{"compound": "α-cristobalite SiO2(101) with 4.9 Q3 silanols (single Si-OH) per nm²", "system": "reaction O-Sn(NMe2)3* + OH → O-Sn(NMe2)2(NMeCH2)* + H2O (hydrogen abstraction by a radical; following O-H* + Sn(NMe2)4 → O-Sn(NMe2)3* + HNMe2; the grafted Sn is bonded to one O of the surface), 1.63 nm² cell", "method": "ωB97M-V//r2SCAN+rVV10", "remark": "not checked against measurements; the surface has already gained unpaired spins", "adsorption energy before reaction (negative if bound) [eV]": -1.97}
{"compound": "Si(100)-(2×1), with one H on each dimer atom", "system": "etch step (*Si)SiCl3 + HCl(g) → *SiH + SiCl4(g) (HCl breaking the last Si-Si back bond; once the site has reacted with 2 HCl), 1.18 nm² cell", "method": "r2SCAN+rVV10", "remark": "not checked against measurements", "adsorption energy before reaction (negative if bound) [eV]": -0.17}
{"compound": "hydrogen-covered silicon (001) 2×1 surface", "system": "reaction BCl3(g) + H* → BCl2* + HCl(g) (exchange with a surface group; the two bonds swap partners) at a surface Ge atom next to Ge, 2.36 nm² cell", "method": "ωB97M-V//r2SCAN+rVV10 with a CCSD(T) cluster correction", "remark": "not checked against measurements", "adsorption energy before reaction (negative if bound) [eV]": -0.31, "reaction energy (from the separated reactants to the separated products) [eV]": 0.41, "reaction energy (from the separated reactants to the adsorbed products, before desorption) [eV]": 0.26, "desorption energy of the gaseous product [eV]": 0.15}
{"compound": "β-Si3N4(10-10) surface without terminating groups", "system": "etch step *NH + HBr(g) → Br (on 1 Si) + *NH-H (HBr splitting its H-Br bond; once the site has reacted with 1 HBr), 1.32 nm² cell", "method": "r2SCAN+rVV10", "remark": "not checked against measurements", "adsorption energy before reaction (negative if bound) [eV]": -0.47}
{"compound": "H-terminated Ge(110)", "system": "reaction SiCl2(g) + H* → SiHCl2* (insertion in a surface bond) at a surface Ge atom, 1.36 nm² cell", "method": "RPBE//r2SCAN+rVV10", "remark": "not checked against measurements", "adsorption energy before reaction (negative if bound) [eV]": -0.06, "reaction energy (from the separated reactants to the product) [eV]": -1.18}
{"compound": "clean Si(001)-2×1 with one C atom at the nearest top-layer site of the same type, not bonded to the site", "system": "reaction GeH4(g) → GeH3* + H* (dissociative adsorption) at the two atoms of one dimer (bare Si and bare Si), 2.36 nm² cell", "method": "RPBE//r2SCAN+rVV10", "remark": "not checked against measurements", "adsorption energy before reaction (negative if bound) [eV]": -0.06, "reaction energy (from the separated reactants to the product) [eV]": -1.85}
{"compound": "m-HfO2(-111) surface with mixed hydroxylation, 2.3 bridging and 2.3 terminal OH per nm²", "system": "reaction O-MoCl4* + H2O → O-MoCl3(OH)* + HCl (co-reactant's ligand exchange; following O-H* + MoCl5 → O-MoCl4* + HCl; the grafted Mo is bonded to two O of the surface), 1.31 nm² cell", "method": "ωB97M-V//r2SCAN+rVV10", "remark": "not checked against measurements", "adsorption energy before reaction (negative if bound) [eV]": -1.32, "reaction energy (from the separated reactants to the separated products) [eV]": 0.41, "reaction energy (from the separated reactants to the separated products, at the best site found) [eV]": -0.13, "reaction energy (from the separated reactants to the adsorbed products, before desorption) [eV]": 0.13, "desorption energy of the gaseous product [eV]": 0.28}
{"compound": "hydroxylated α-Al2O3(0001), with 15.3 bridging OH per nm²", "system": "reaction O-H* + CoCp2 → O-Co(C5H5)* + CpH (first ligand exchange), 1.37 nm² cell", "method": "rev-vdW-DF2//r2SCAN+rVV10", "remark": "not checked against measurements", "adsorption energy before reaction (negative if bound) [eV]": -0.66, "reaction energy (from the separated reactants to the adsorbed products, before desorption) [eV]": 1.41}